Crystal, Symmetry, System, Theory, Remark, Result
TaW4Mo4, I4/mmm, "(100) surface, 4.7 Å film", HSE12s, -, computed energy gap 0.00 eV
Hf2Sn3S9Se, Cm, "nanosheet, 2 monolayers", DFT-LDA, -, computed energy gap 0.75 eV
Ga6Al2As7Sb, Pmm2, "neutral vacant aluminum site (Va_Al), calculated in a cell of 32 atoms", r²SCAN, "doubtful: the moment doesn't fit the electron count, so bands are partly filled on this k-mesh", total spin magnetic moment of the cell 1.886 μB; maximum site-projected spin moment 0.205 μB
CaMgAl, C2/m, "neutral vacant aluminum site (Va_Al), 36-atom supercell, elemental reference states", HSE, doubtful: it includes the strain energy of another functional's geometry, E_form 1.11 eV
YNiAl3, Pnma, -, r²SCAN, -, average volume per atom 17.4 Å³ per atom
YGeS, P4/nmm, -, mBEEF, doubtful: it includes the strain energy of another functional's geometry, ΔE_f -1.46 eV per atom
CsTe2O6, Fd-3m, "neutral interstitial cesium (Cs_i), calculated in a cell of 36 atoms", r²SCAN, -, mean density of states in a window of roughly ±0.4 eV centred on E_F 0.095 states/eV per atom
TaMoNiAl(110), F-43m, 8.7 Å thick film, vdW-DF3-opt2, -, mean density of states in a window of roughly ±0.2 eV centred on E_F 0.794 states/eV per atom
BaAg5Zn2, Immm, -, PET-OMAD-S (machine-learned potential), -, average volume per atom 20.2 Å³ per atom
orthorhombic perovskite bismuth indate(010), Pna21, 11.3 Å thick film, r²SCAN, -, surface energy σ 0.96 J/m2
HfZr4TiSi4, P4/m, -, GGA-PBEsol, -, mean density of states in a window of roughly ±0.4 eV centred on E_F 0.774 states/eV per atom
Ti2NbSi2, P4/mbm, -, PET-MAD-S 1.6 (machine-learned potential), -, elastic stiffness constant C44 106.4 GPa; Hill-averaged Poisson ratio 0.215; longitudinal wave velocity of the polycrystalline aggregate 7.271 km s⁻¹; polycrystalline shear wave velocity 4.383 km s⁻¹; Θ_D (elastic) 580.9 K
VAu7Cu8, C2/m, far pair, GGA-PBEsol, -, mean density of states in a window of roughly ±0.4 eV centred on E_F 0.453 states/eV per atom; spin polarization near the Fermi level 15.99 %; total spin magnetic moment of the cell 3.888 μB; maximum site-projected spin moment 1.704 μB
Li3SmBi2(11-20), P-3m1, 4.7 Å thick film, GGA-PBEsol, -, mean density of states in a window of roughly ±0.2 eV centred on E_F 1.822 states/eV per atom; spin polarization near the Fermi level 78.40 %; maximum site-projected spin moment 5.607 μB
HgWO4 (mercury tungstate), C2/c, "nitrogen atom occupying an oxygen lattice site (N_O) (4-fold site), 1 out of 16", r²SCAN, -, total spin magnetic moment of the cell 1 μB; maximum site-projected spin moment 0.700 μB
scheelite-type CsTcO4, I41/a, -, r²SCAN, -, average volume per atom 21.2 Å³ per atom